Simulation summary

We ran DD-r2SCAN on Nb at a substitutional site (NbC) in cubic diamond (C) (N↑ − N↓ equivalent to 1 μB at q = 0 and 2 μB at q = -1) and found that its transition level above valence band (0/-1) is 3.75 eV and its transition level below conduction band (0/-1) is 1.84 eV.

When a Ta-for-Mg substitution (TaMg) in MgZn$_{7}$Se$_{8}$ (space group F$\bar{4}$3m) (alloy with an ordered atomic arrangement) is calculated with G₀W₀@r2SCAN + r2SCAN relaxation energies (remark: spin-orbit coupling matters here, and is left out; less sure for a partly filled d or f shell; an unsure finite-size correction; the host's gap may be too narrow; not converged with the cell's size; not checked against measurements), the transition level above valence band (+3/+2) is 0.88 eV.

We ran HSE on Au on Si's site next to interstitial F in diamond cubic Si (space group Fd-3m) (in its lowest form at each charge) (remark: the spin is unsure) and found that its transition level above valence band (+1/0) is 0.40 eV, its pressure coefficient of the transition level's height above the valence band (+1/0) is 8 meV/GPa and its pressure coefficient of the transition level's depth below the conduction band (+1/0) is -25 meV/GPa.

We ran DD-r2SCAN on Zn on Al's site next to interstitial H in α-Al2O3 (space group R-3c) (net spin 1 μB at charge -1 and 0 μB at charge -2) (remark: one charge is never the lowest (negative U); the pair isn't bound at some charges) and found that its transition level above valence band (-1/-2) is 6.38 eV and its transition level below conduction band (-1/-2) is 3.77 eV.

As measured, AlN (P63mc) has a defect level above the valence band of 2.6 eV (for Mn, deep acceptor, photoionization absorption bands). We ran r²SCAN on a Mn-for-Al substitution (MnAl) in AlN (N↑ − N↓ equivalent to 4 μB at q = 0 and 5 μB at q = -1) (remark: this method missed its lab check) and found that its transition level above valence band (0/-1) is 2.08 eV and its transition level below conduction band (0/-1) is 2.82 eV.

When a Zr-for-Mg substitution (ZrMg) in Mg$_{3}$CdTe$_{4}$ (space group P$\bar{4}$3m) (alloy with an ordered atomic arrangement) is calculated with r2SCAN+rVV10 with HSE06 band edges (remark: spin-orbit coupling matters here, and is left out; less sure for a partly filled d or f shell; the host's gap may be too narrow), the transition level above valence band (+2/+1) is 1.18 eV, the transition level below conduction band (+2/+1) is 1.58 eV, the transition level above valence band (+1/0) is 1.96 eV and the transition level below conduction band (+1/0) is 0.80 eV.

When interstitial Ti in InAl3P4 (space group P-43m) (an ordered alloy) is calculated with r2SCAN with HSE06 band edges (remark: a lower state may be missing; less sure for a partly filled d or f shell; a charge may not be stable; an unsure finite-size correction; the host's gap may be too narrow), the transition level above valence band (+4/+3) is 0.28 eV and the transition level below conduction band (+4/+3) is 2.12 eV.

When Au on Ti's site in tetragonal SrTiO3 (space group I4/mcm) (net spin 0 μB at charge +1 and 1 μB at charge 0) is calculated with HSE (remark: one charge is never the lowest (negative U); depends on the cell's size; may include a distortion of the host itself), the transition level above valence band (+1/0) is 1.94 eV and the transition level below conduction band (+1/0) is 1.41 eV.

When interstitial Ni in InAlP2 (space group P-4m2) is calculated with HSE (remark: a lower state may be missing; less sure for a partly filled d or f shell; this method missed its lab check), the transition level above valence band (+1/0) is 1.05 eV and the transition level below conduction band (+1/0) is 1.22 eV.

When Mg on Hf's site next to Nb on Hf's site in monoclinic HfO2 (space group P21/c) (in its lowest form at each charge) is calculated with HSE (remark: its two charges lie on unlike sites or axes; not checked against measurements), the transition level above valence band (-1/-2) is 4.27 eV, the pressure coefficient of the transition level's height above the valence band (-1/-2) is 24 meV/GPa and the pressure coefficient of the transition level's depth below the conduction band (-1/-2) is -23 meV/GPa.

We ran DD-r2SCAN on the complex formed by a N vacancy and a Mg-for-Ga substitution (VN–MgGa) in GaN (N↑ − N↓ equivalent to 1 μB at q = +1 and 0 μB at q = 0) (remark: one charge is never the lowest (negative U)) and found that its transition level above valence band (+1/0) is 1.06 eV and its transition level below conduction band (+1/0) is 2.63 eV.

Measurements on GaAs (F-43m) find a defect level below the conduction band of 0.806 eV (for Mo, acceptor, substitutional, Ga site uncertain, luminescence). We ran HISS on a Mo-for-Ga substitution (MoGa) in GaAs (N↑ − N↓ equivalent to 1 μB at q = 0 and 0 μB at q = -1) (remark: the spin is unsure; this method missed its lab check) and found that its transition level above valence band (0/-1) is 1.46 eV and its transition level below conduction band (0/-1) is 0.26 eV.

We ran HSE on the complex formed by a Ge-for-Si substitution and a Ge-for-Si substitution (GeSi–GeSi) in β-Si$_{3}$N$_{4}$ (N↑ − N↓ equivalent to 0 μB at q = 0 and 1 μB at q = -1) (remark: one charge is never the lowest (negative U); the pair isn't bound at some charges) and found that its transition level above valence band (0/-1) is 5.53 eV and its transition level below conduction band (0/-1) is 0.24 eV.

We ran DD-r2SCAN on a Zr-for-Mg substitution (ZrMg) in MgO (N↑ − N↓ equivalent to 1 μB at q = +1 and 2 μB at q = 0) and found that its transition level above valence band (+1/0) is 6.98 eV and its transition level below conduction band (+1/0) is 1.65 eV.

When a Zn-for-Sn substitution (ZnSn) in rutile SnO$_{2}$ (space group P4$_{2}$/mnm) (N↑ − N↓ equivalent to 3 μB at q = +1 and 2 μB at q = 0) is calculated with HSE (remark: the same atoms are lower as another defect), the transition level above valence band (+1/0) is 0.50 eV and the transition level below conduction band (+1/0) is 2.36 eV.

When interstitial W in MgAl2O4 spinel (space group Fd-3m) is calculated with DD-RSH-CAM (remark: a lower state may be missing; spin-orbit coupling matters here, and is left out; less sure for a partly filled d or f shell; the host's gap may be too wide; this method missed its lab check), the transition level above valence band (-2/-3) is 8.57 eV and the transition level below conduction band (-2/-3) is 0.66 eV.

We ran HSE on Zr on La's site next to interstitial H in hexagonal La2O3 (space group P-3m1) (in its lowest form at each charge) (remark: not checked against measurements) and found that its transition level above valence band (+2/0) is 3.36 eV, its pressure coefficient of the transition level's height above the valence band (+2/0) is 0 meV/GPa and its pressure coefficient of the transition level's depth below the conduction band (+2/0) is 5 meV/GPa.

When an Ir-for-Ce substitution (IrCe) in ceria (CeO$_{2}$) (space group Fm$\bar{3}$m) is calculated with DD-RSH-CAM (remark: spin-orbit coupling matters here, and is left out; less sure for a partly filled d or f shell; r2SCAN misplaces the host's 4f levels; a charge may not be stable), the transition level above valence band (-1/-2) is 3.18 eV, the transition level below conduction band (-1/-2) is 1.95 eV, the transition level above valence band (-2/-3) is 3.38 eV and the transition level below conduction band (-2/-3) is 1.75 eV.

When S on Sb's site in free-standing monolayer antimonene (buckled honeycomb) is calculated with HSE (remark: such values missed their lab check), the transition level above valence band (+1/0) is 0.57 eV, the transition level below conduction band (+1/0) is 1.23 eV, the transition level relative to the vacuum level (+1/0) is -4.67 eV, the transition level above valence band (0/-1) is 1.48 eV, the transition level below conduction band (0/-1) is 0.32 eV and the transition level relative to the vacuum level (0/-1) is -3.76 eV.

When Pd adsorbed on free-standing monolayer 1T-ZrS$_{2}$ is calculated with HSE (remark: depends on the cell's size; the defect holds the carrier little better than the perfect sheet does; such values missed their lab check), the transition level above valence band (+2/+1) is -0.09 eV, the transition level below conduction band (+2/+1) is 2.14 eV and the transition level relative to the vacuum level (+2/+1) is -7.20 eV.

We ran HSE on the complex formed by interstitial O and a Zr-for-Si substitution ($\mathrm{O_{i}}$–$\mathrm{Zr_{Si}}$) in alpha-quartz SiO$_{2}$ (N↑ − N↓ equivalent to 2 μB at q = +2 and 1 μB at q = +1) (remark: it has rearranged away from the named sites) and found that its transition level above valence band (+2/+1) is 0.93 eV and its transition level below conduction band (+2/+1) is 6.89 eV.

We ran HISS on interstitial H next to interstitial O in zinc-blende SiGe (space group F-43m) (an ordered alloy, net spin 0 μB at charge +1 and 1 μB at charge 0, in a metastable form at charge 0) (remark: one charge is never the lowest (negative U); one charge would lose its carrier to a band; depends on the cell's size; this method missed its lab check) and found that its transition level above valence band (+1/0) is 1.36 eV and its transition level below conduction band (+1/0) is -0.01 eV.

When Sr on Zn's site in zinc-blende ZnS (space group F-43m) is calculated with DD-RSH-CAM (remark: not converged with the cell's size), the transition level above valence band (+1/0) is 0.62 eV and the transition level below conduction band (+1/0) is 3.48 eV.

We ran HISS on P on O's site in wurtzite ZnO (space group P63mc) (net spin 0 μB at charge +7 and 1 μB at charge +6) (remark: it has rearranged away from the named sites; the same atoms are lower as another defect; an unsure charge correction; this method missed its lab check) and found that its transition level above valence band (+7/+6) is 1.05 eV and its transition level below conduction band (+7/+6) is 2.41 eV.

When a vacancy of In next to a vacancy of O in bixbyite In2O3 (space group Ia-3) (on the In site with 6 O neighbours at a mean 2.19 Å, net spin 2 μB at charge +3 and 1 μB at charge +2) is calculated with HSE (remark: the same atoms are lower as another defect; the host itself traps this carrier about as well), the transition level above valence band (+3/+2) is 0.33 eV and the transition level below conduction band (+3/+2) is 2.28 eV.

When the complex formed by Sn at a substitutional site and N at a substitutional site (SnGe–NGe) in Ge (N↑ − N↓ equivalent to 0 μB at q = +1 and 1 μB at q = 0) is calculated with HSE, the transition level above valence band (+1/0) is 0.35 eV and the transition level below conduction band (+1/0) is 0.44 eV.

When the W interstitial ($\mathrm{W_{i}}$) in Si$_{2}$CN$_{4}$ (space group Aea2) is calculated with G₀W₀@r2SCAN + r2SCAN relaxation energies (remark: a lower state may be missing; spin-orbit coupling matters here, and is left out; less sure for a partly filled d or f shell; an unsure finite-size correction; the carriers may be the host's own; a charge may not be stable; the host's gap may be too narrow; not converged with the cell's size; not checked against measurements), the transition level above valence band (+3/+2) is 0.78 eV and the transition level above valence band (-1/-3) is 5.68 eV.

When the K interstitial ($\mathrm{K_{i}}$) in wurtzite CdSe (space group P6$_{3}$mc) is calculated with DD-RSH-CAM + a hydrogenic model with r2SCAN's band mass (remark: a lower state may be missing; spin-orbit coupling matters here, and is left out; this method missed its lab check), the transition level above valence band (+1/0) is 2.09 eV and the transition level below conduction band (+1/0) is 0.02 eV.

We ran r2SCAN with HSE06 band edges on a Re-for-Mg substitution (ReMg) in MgZnO$_{2}$ (space group Pmc2$_{1}$) (alloy with an ordered atomic arrangement) (remark: spin-orbit coupling matters here, and is left out; less sure for a partly filled d or f shell; a charge may not be stable; the host's gap may be too narrow) and found that its transition level above valence band (+2/+1) is 2.99 eV, its transition level below conduction band (+2/+1) is 0.88 eV, its transition level above valence band (+1/0) is 3.12 eV and its transition level below conduction band (+1/0) is 0.74 eV.

We ran HSE on a Sc vacancy (VSc) in cubic Sc$_{2}$O$_{3}$ (Sc site, CN = 6 (O), d$_{avg}$ = 2.12 Å, M = 0 μB (q = -1), 1 μB (q = -2), metastable at q = -2) (remark: one charge is never the lowest (negative U)) and found that its transition level above valence band (-1/-2) is 2.02 eV and its transition level below conduction band (-1/-2) is 3.69 eV.

When the Mo interstitial ($\mathrm{Mo_{i}}$) in monoclinic ZrO$_{2}$ (space group P2$_{1}$/c) is calculated with G₀W₀@r2SCAN + r2SCAN relaxation energies (remark: a lower state may be missing; less sure for a partly filled d or f shell; a charge may not be stable; the host's gap may be too narrow; not converged with the cell's size; not checked against measurements), the transition level above valence band (-1/-2) is 5.01 eV.

We ran r2SCAN+rVV10 on r2SCAN geometries on an added magnesium atom in amorphous SiOₓ at x = 1.75 (lowest-energy site per supercell, averaged over supercells) (remark: not checked against measurements; the glass is a bond-switching model) and found that its transition level above valence band (+2/0) is 2.17 eV.